Calculated properties

Crystal & Symmetry & Method & Remark & Magnetic moment [μB per atom] \\
\hline
Cu1 Ge1 Mg1 & P4/nmm & PBE & - & 0.00 \\
Al1 Li1 O4 Ti1 & Imma & r2SCAN & - & 0.00 \\
O1-CoO2 & P-3m1 & r2SCAN+U & - & 0.00 \\
O2 Se2 Th1 Zr1 & P4mm & optB86b-vdW & - & 0.00 \\
Cu1 Li1 O2 & Cmme & r2SCAN+rVV10 & - & 0.00 \\
Mg1 Nd1 Sb1 Sn1 & P4/nmm & r2SCAN & 4f moments left out & 0.00 \\
Os1 Tc1 Zr2 & Fm3̄m & r2SCAN & - & 0.00 \\
V1 W1 & P4/nmm & PBE & - & 0.00 \\
SrMgSi & Pnma & r2SCAN & - & 0.00 \\
Au5 K1 & P6/mmm & PBE & - & 0.00 \\
Co4 Na1 Th4 & Pmmn & r2SCAN+rVV10 & - & 0.00 \\
Co1 K1 S2 & P6₃/mmc & r2SCAN+rVV10 & - & 0.00 \\
theta-TaN & P-6m2 & r2SCAN+rVV10 & - & 0.00 \\
Cd₃(OH)₆·2H₂O & C2/m & r2SCAN+D4 & - & 0.00 \\
Li2 O4 Pb1 Zn1 & I4̄ & r2SCAN & - & 0.00 \\
Cr1 Rh1 Sb1 & Pnma & r2SCAN & - & 0.00 \\
K1 O2 Ti1 & R3̄m & PBE & - & 0.00 \\
La1 Ni4 Pb1 & F4̄3m & r2SCAN+rVV10 & - & 0.15 \\
Ir3 Se2 Te6 & R3̄ & r2SCAN & - & 0.05 \\
Sb2 Si1 Zn1 & I4̄2d & r2SCAN & - & 0.00 \\
Cu1 O2 Pb1 Tl1 & P2₁/m & r2SCAN+rVV10 & - & 0.00 \\
Ac1 Be4 Cs1 N4 & P4/nbm & r2SCAN+rVV10 & - & 0.00 \\
C3 Cs1 Fe1 N3 & Fm3̄m & r2SCAN+rVV10 & - & 0.00 \\
full-Heusler Ru₂VSi & - & PBE & - & 0.00 \\